With PBEsol, we obtain for the Σ77 (645)[11-2] symmetric tilt grain boundary in fcc Al (remark: the same calculation in r2SCAN missed its lab check) a GBE (grain boundary energy) of 0.495 J/m². Calculations on the asymmetric 37° grain boundary (-1 -1 2 1)/(-1 1 0 0) in hcp Ru with r2SCAN (remark: not checked against measurements) yield a grain boundary energy (γgb) of 2.28 J/m². With r2SCAN, we obtain for the Σ79 (11 1 6)[11-2] symmetric tilt grain boundary in bcc Mo (remark: this method missed its lab check) a grain boundary energy (γgb) of 2.315 J/m² and an excess volume per unit interface area of 0.30 Å. With PBEsol, we obtain for the (213) twin in MnP-type NiSi (remark: not checked against measurements) a GBE (grain boundary energy) of 0.760 J/m². With r2SCAN, we obtain for the (11-22) twin boundary in WC-type MoP (remark: not checked against measurements) a grain boundary energy (γgb) of 1.117 J/m² and an excess volume per unit interface area of 0.08 Å. With RPBE, we obtain for the Σ55 (756)[11-2] symmetric tilt grain boundary in fcc Ir (remark: the same calculation in r2SCAN missed its lab check) a GBE (grain boundary energy) of 1.410 J/m². With RPBE, we obtain for the asymmetric 43.2° grain boundary (5 -8 4)/(-10 -2 1) (Σ35) in CsCl-type NiAl (remark: not checked against measurements; may depend on the cell's size) a grain boundary energy (γgb) of 1.01 J/m². Calculations on the Σ57 (774)[1-10] symmetric tilt grain boundary in bcc Nb with PBEsol (remark: the same calculation in r2SCAN missed its lab check) yield a GBE (grain boundary energy) of 1.321 J/m². With RPBE, we obtain for the asymmetric 52.2° grain boundary (5 -11 3)/(-5 -9 7) (Σ31) in bcc W (remark: not checked against measurements) a grain boundary energy (γgb) of 2.38 J/m². Calculations on the asymmetric 88° (-3 -4 1)/(1 2 -1) bicrystal boundary in TiSi (FeB prototype) with r2SCAN (remark: not checked against measurements) yield a grain boundary energy (γgb) of 1.35 J/m². Calculations on a Σ = 5 (210)/[001] symmetric tilt grain boundary of FCC Cu with r2SCAN (remark: this method missed its lab check) yield a grain boundary energy (γgb) of 0.999 J/m² and an excess volume per unit interface area of 0.35 Å. With PBEsol, we obtain for the Σ25 (534)[11-2] symmetric tilt grain boundary in CsCl-type RhAl (remark: not checked against measurements) a GBE (grain boundary energy) of 1.585 J/m². Calculations on the Σ43 (761)[-111] symmetric tilt grain boundary in diamond-cubic Si with HSE06 (remark: not checked against measurements; may depend on the cell's size) yield a GBE (grain boundary energy) of 0.585 J/m². Calculations on the Σ3 (112)[1-10] symmetric tilt grain boundary in rock-salt TiC with RPBE (remark: not checked against measurements) yield a GBE (grain boundary energy) of 1.645 J/m². Calculations on the Σ9 (771)/(-5-57)[1-10] asymmetric tilt grain boundary in diamond-cubic Ge with PBEsol (remark: not checked against measurements; a lower structure may exist) yield a GBE (grain boundary energy) of 0.355 J/m². Calculations on the (11-20) twin boundary in WC-type WC with PBEsol (remark: not checked against measurements) yield a GBE (grain boundary energy) of 2.752 J/m². With PBEsol, we obtain for the Σ75 (7-51)[11-2] symmetric tilt grain boundary in rock-salt MgO (remark: not checked against measurements) a GBE (grain boundary energy) of 2.126 J/m². With RPBE, we obtain for the asymmetric 43.2° grain boundary (5 -8 4)/(-10 -2 1) (Σ35) in L12 Ni3Si (remark: not checked against measurements; may depend on the cell's size) a grain boundary energy (γgb) of 1.23 J/m². Calculations on the [1-100]-tilt symmetric grain boundary on (11-25) in hcp-Ti with r2SCAN (remark: this method missed its lab check; a lower structure may exist; may depend on the cell's size) yield a grain boundary energy (γgb) of 0.673 J/m² and an excess volume per unit interface area of 0.08 Å. With r2SCAN, we obtain for the Σ11 (441)/(-2-25)[1-10] asymmetric tilt grain boundary in bcc Ta (remark: this method missed its lab check; may depend on the cell's size) a grain boundary energy (γgb) of 1.458 J/m² and an excess volume per unit interface area of 0.15 Å. Calculations on the [1-210]-tilt symmetric grain boundary on (10-11) in hcp-Zr with r2SCAN (remark: this method missed its lab check) yield a grain boundary energy (γgb) of 0.104 J/m² and an excess volume per unit interface area of 0.06 Å. With r2SCAN, we obtain for the Σ25 (534)[11-2] symmetric tilt grain boundary in rock-salt TiN (remark: not checked against measurements) a grain boundary energy (γgb) of 2.486 J/m² and an excess volume per unit interface area of 0.36 Å. Calculations on the Σ25 (430)[001] symmetric tilt grain boundary in fcc Rh with r2SCAN (remark: this method missed its lab check) yield a grain boundary energy (γgb) of 1.427 J/m² and an excess volume per unit interface area of 0.26 Å. With r2SCAN, we obtain for the Σ3 (110) twist grain boundary in fluorite NiSi2 (remark: not checked against measurements) a grain boundary energy (γgb) of 0.584 J/m² and an excess volume per unit interface area of 0.09 Å.